Computed values

crystal; system; method; remark; thermochemical threshold at 0 K [eV]
process e⁻ + IrBr(CO) → IrBr⁻ + CO (DEA, gas phase); -; B2GP-PLYP-D3(BJ)//ωB97X-D3(BJ); "not checked against measurements; a ground state's spin is unsure"; 0.73
the gas-phase dissociative ionization e⁻ + AlMeI → AlI⁺ + CH3 + 2 e⁻; -; CCSD(T)//ωB97X-D3(BJ); not checked against measurements; 10.21
gas-phase electron-impact dissociative ionization e + Rh(C2H4)(CO) → Rh(CO)⁺ + C2H4 + 2e; -; B2GP-PLYP-D3(BJ)//ωB97X-D3(BJ); not checked against measurements; 9.36
O atom elimination from RhOCl upon gas-phase electron capture to leave the RhCl⁻ anion; -; CCSD(T)//ωB97X-D3(BJ); "not checked against measurements; some of this molecule's thresholds have a large triples correction"; 2.38
PCl4 + Cl⁺ + 2e⁻ channel in the electron ionization of gas-phase PCl5; -; B2GP-PLYP-D3(BJ)//ωB97X-D3(BJ); not checked against measurements; 15.16
gas-phase dissociative electron attachment e⁻ + BMe(NH3) → B(NH3) + CH3⁻; -; PBE0-D3(BJ)//ωB97X-D3(BJ); not checked against measurements; 3.74
gas-phase dissociative ionization e⁻ + Ni(CO)3(SMe2) → Ni(CO)3 + Me2S⁺ + 2 e⁻; -; B2GP-PLYP-D3(BJ)//ωB97X-D3(BJ); not checked against measurements; 9.84
gas-phase dissociative ionization e⁻ + TeCl(OiPr) → Te(OiPr)⁺ + Cl + 2 e⁻; -; r²SCAN-D4//ωB97X-D3(BJ); not checked against measurements; 10.68
gas-phase dissociative electron attachment e⁻ + GaCl2(OtBu) → GaCl(OtBu) + Cl⁻; -; r²SCAN-D4//ωB97X-D3(BJ); not checked against measurements; 0.55
the gas-phase dissociative electron attachment e⁻ + HiPr-amd → iPr-amd + H⁻; parent molecule: N,N'-diisopropylacetamidine; r²SCAN-D4//ωB97X-D3(BJ); not checked against measurements; 3.17
reaction TaCl4(OH)(g) + e⁻ → TaCl3(OH)(g) + Cl⁻(g); -; ωB97M-V//ωB97X-D3(BJ); not checked against measurements; 0.16
reaction PO(OH)(g) + e⁻ → P(OH)(g) + O⁻(g); -; r²SCAN-D4//ωB97X-D3(BJ); not checked against measurements; 5.48